Simulation summary

Task: estimate the r2SCAN+rVV10 result for the etch step SF6(g) → 2 F (each on 2 Ni) + SF4 (on 2 Ni), where the SF4 is held only through its F, with no bond from its S to the surface (SF6 breaking its S-F bond) on clean (100) surface of nickel (surface area of 0.96 nm² per cell) (remark: not checked against measurements).
Answer: adsorption energy before reaction (negative if bound) -0.27 eV and reaction energy (from the separated reactants to the product) -3.36 eV

Task: estimate the r²SCAN result for a Ga atom (bonded to 4 O; 2.89 Å from the defect) at an O vacancy holding one H (charge -1; as H on metal; the missing O was bonded to 1 Ga and 3 Zn; nearest metals Zn at 1.6 Å, Zn at 1.8 Å, Ga at 1.9 Å, Zn at 2.0 Å and In at 3.4 Å) in InGaZnO₄ in the amorphous phase (remark: such values missed their lab check; a learned potential made the glass; metals trap two of the electrons, and in HSE06 such forms are almost never as stable as charge +1).
Answer: quadrupole coupling C_Q of ⁷¹Ga 16.7 MHz and field-gradient asymmetry η 0.67